Calculations on gaseous TiH3⁻ (triplet, anion of: titanium trihydride) with PBE0-D3(BJ)//ωB97X-D3(BJ) (remark: the singlet is spin-contaminated, so the true gap is probably about twice this) yield a S–T gap E_singlet − E_triplet (without ZPVE) of 0.31 eV. With B2GP-PLYP-D3(BJ)//ωB97X-D3(BJ), we obtain for gaseous Si(NSi2H6)⁻ (triplet, anion of: (disilylamido)silicon) (remark: the singlet is spin-contaminated, so the true gap is probably about twice this) a S–T gap E_singlet − E_triplet (without ZPVE) of 0.18 eV. Calculations on gaseous Hf(OH)⁻ (triplet, anion of: hydroxohafnium) with r2SCAN-D4//ωB97X-D3(BJ) (remark: the singlet is spin-contaminated, so the true gap is probably about twice this; more diffuse functions might bind the anion more; the ion is at best metastable) yield a S–T gap E_singlet − E_triplet (without ZPVE) of 0.08 eV. Calculations on gaseous TaI2⁺ (triplet, cation of: tantalum diiodide) with PBE0-D3(BJ)//ωB97X-D3(BJ) (remark: the singlet is spin-contaminated, so the true gap is probably about twice this) yield a S–T gap E_singlet − E_triplet (without ZPVE) of 0.22 eV. Calculations on gaseous RhCp2⁻ (triplet, anion of: bis(cyclopentadienyl)rhodium) with PBE0-D3(BJ)//ωB97X-D3(BJ) (remark: the singlet is spin-contaminated, so the true gap is probably about twice this) yield a S–T gap E_singlet − E_triplet (without ZPVE) of 0.24 eV. With r2SCAN-D4//ωB97X-D3(BJ), we obtain for gaseous TiF⁻ (triplet, anion of: titanium monofluoride) (remark: the singlet is spin-contaminated, so the true gap is probably about twice this) a S–T gap E_singlet − E_triplet (without ZPVE) of 0.38 eV. Calculations on gaseous P(SiH3) (name: (silyl)phosphorus) with r2SCAN-D4//ωB97X-D3(BJ) (remark: the singlet is spin-contaminated, so the true gap is probably about twice this) yield a S–T gap E_singlet − E_triplet (without ZPVE) of 0.26 eV. Calculations on gaseous RhOBr2⁺ (triplet, cation of: dibromooxorhodium) with B2GP-PLYP-D3(BJ)//ωB97X-D3(BJ) (remark: the singlet is spin-contaminated, so the true gap is probably about twice this) yield a S–T gap E_singlet − E_triplet (without ZPVE) of 0.55 eV. Calculations on gaseous Mo(NtBu)(OH)⁺ (triplet, cation of: (tert-butylimido)(hydroxo)molybdenum) with r2SCAN-D4//ωB97X-D3(BJ) (remark: the singlet is spin-contaminated, so the true gap is probably about twice this) yield a S–T gap E_singlet − E_triplet (without ZPVE) of 0.27 eV. With ωB97M-V//ωB97X-D3(BJ), we obtain for gaseous MoF4(OH)⁻ (triplet, anion of: tetrafluoro(hydroxo)molybdenum) (remark: the singlet is spin-contaminated, so the true gap is probably about twice this) a S–T gap E_singlet − E_triplet (without ZPVE) of 0.37 eV. Calculations on gaseous TiCl(NMe2)2⁻ (triplet, anion of: chlorobis(dimethylamido)titanium) with r2SCAN-D4//ωB97X-D3(BJ) (remark: the singlet is spin-contaminated, so the true gap may differ much; a ground state's spin is unsure) yield a S–T gap E_singlet − E_triplet (without ZPVE) of 0.17 eV. With ωB97M-V//ωB97X-D3(BJ), we obtain for gaseous InS⁺ (triplet, cation of: indium monosulfide) (remark: the singlet is spin-contaminated, so the true gap is probably about twice this) a S–T gap E_singlet − E_triplet (without ZPVE) of 0.46 eV.